DFT results

loss of one H atom from adsorbed Ta(CH3)3Cl2 to the surface, forming Ta(CH2)(CH3)2Cl2* and H*, on Si-terminated TaSi2(10-12); r2SCAN+rVV10//rev-vdW-DF2 (remark: the same calculation in rev-vdW-DF2 missed its lab check; the barrier may be too low, as DFT didn't follow the whole path); energy barrier for the surface reaction from the adsorbed initial state: 0.57 eV; TS energy vs. gas-phase reactant: -0.69 eV
post-reaction complex of the ligand exchange InF3 + AlCl3 → InClF2 + AlCl2F in the gas phase, S = 0; ωB97X-D3(BJ); S − S(separated reactants) at 298 K and 1 bar: -154.4 J/(mol K); internuclear distance R(In–Cl) of the additional bond between the two reactant fragments: 2.45 angstrom; Mayer bond order (MBO) of the additional In–Cl bond linking the reactants: 0.54; internuclear distance R(F–Al) of the additional bond between the two reactant fragments: 1.76 angstrom; Mayer bond order (MBO) of the additional F–Al bond linking the reactants: 0.74; sum of Hirshfeld charges on the atoms of the first reactant: -0.09 e